Simulation summary

With HSE06 hybrid DFT, we obtain for Ti2Cu2Al11Ga (P1) (far pair) a density of states within about 0.4 eV of the Fermi level of 0.244 states/eV per atom.